DFT results

r2SCAN+rVV10 predicts that C7H13Br3OTe (space group P-1) has a main component Vzz of the EFG tensor at O of -16.7 ×10²¹ V/m², a ηQ(O) of 0.91, an absolute value of eQV_zz/h at the oxygen nucleus of 10.3 MHz, an O NQR frequency ν_NQR (highest line) of 2.78 MHz, a main component Vzz of the EFG tensor at Te of -55.1 ×10²¹ V/m² and a ηQ(Te) of 0.86. r2SCAN+U+rVV10 gives RbMnBrCl2 (space group R-3m) a main component Vzz of the EFG tensor at Br of 19.8 ×10²¹ V/m², a ηQ(Br) of 0.07, an absolute value of eQV_zz/h at the bromine nucleus of 148 MHz, a Br NQR frequency ν_NQR (highest line) of 74.0 MHz, a main component Vzz of the EFG tensor at Cl of -5.37 ×10²¹ V/m² and a ηQ(Cl) of 0.63.